Calculated properties

ZnSbTe2Cl [C2/m, No. 12]; r²SCAN (remark: doubtful); directionally averaged hole effective mass (harmonic mean) 0.282 m0
K2SiAsP [Ima2, No. 46]; GGA-PBEsol; directionally averaged hole effective mass (harmonic mean) 0.839 m0; isotropic shear modulus μ (Hill approximation) 12.15 GPa; aggregate Young's modulus Y (VRH) 31.32 GPa; frequency of the highest optical mode at Γ in the computed cell 470.1 cm^-1; energy relative to the composition-weighted average of K2SiP2 and K2SiAs2 in their Ibam forms 2.836 meV atom⁻¹; Poisson's ratio νH in the Hill approximation 0.289
Ag2Ga2SeTe3 [C2]; GGA-PBEsol (remark: doubtful: the gap is so narrow that the bands may be inverted); directionally averaged hole effective mass (harmonic mean) 0.075 m0
RbTlCdSe2 [C2/m]; GGA-PBEsol; directionally averaged hole effective mass (harmonic mean) 0.972 m0; isotropic shear modulus μ (Hill approximation) 7.08 GPa; aggregate Young's modulus Y (VRH) 17.97 GPa; Poisson's ratio νH in the Hill approximation 0.270; polycrystalline longitudinal sound velocity 1.988 km/s
YHOSe [P21/m]; GGA-PBEsol (remark: doubtful); directionally averaged hole effective mass (harmonic mean) 0.795 m0
Ba2CuAsO [P21/m, No. 11]; SOGGA11; directionally averaged hole effective mass (harmonic mean) 0.427 m0
zircon-type scandium orthovanadate [I41/amd, No. 141]; LDA+U; directionally averaged hole effective mass (harmonic mean) 3.586 m0
Cs2Rh2SeS3 [Cm]; r²SCAN+SOC (remark: doubtful); directionally averaged hole effective mass (harmonic mean) 1.000 m0
Sb2SSe2 [R3m, No. 160]; rVV10 (remark: doubtful: the gap is so narrow that the bands may be inverted); directionally averaged hole effective mass (harmonic mean) 0.829 m0
CaTa2O6 (calcium metatantalate) [C2/m, No. 12]; r²SCAN (remark: doubtful); directionally averaged hole effective mass (harmonic mean) 1.421 m0
Ba7Sb4O [C2/m, No. 12]; GGA-PBEsol; directionally averaged hole effective mass (harmonic mean) 1.448 m0; isotropic shear modulus μ (Hill approximation) 11.54 GPa; aggregate Young's modulus Y (VRH) 29.92 GPa; Poisson's ratio νH in the Hill approximation 0.296; polycrystalline longitudinal sound velocity 2.833 km/s
ordered BaCaCdAs0.5P0.5Bi [Cm, No. 8]; r²SCAN; directionally averaged hole effective mass (harmonic mean) 0.164 m0; energy relative to the composition-weighted average of BaCaCdAsBi and BaCaCdPBi in their Cmc21 forms 0.640 meV atom⁻¹
Te2Se [P63mc], sheet, 2 layers; r²SCAN+D4; directionally averaged hole effective mass (harmonic mean) 1.067 m0
CuI [P-3m1], sheet, 2 layers; rVV10; directionally averaged hole effective mass (harmonic mean) 0.512 m0
Cs2Mg2Zn6As5P [Fmm2]; r²SCAN; directionally averaged hole effective mass (harmonic mean) 0.337 m0; energy relative to the composition-weighted average of CsMgZn3As3 and CsMgZn3P3 in their Pmm2 forms -0.793 meV atom⁻¹
Pb2Ta2O7 (lead pyrotantalate) [C2/m, No. 12]; WC; directionally averaged hole effective mass (harmonic mean) 0.806 m0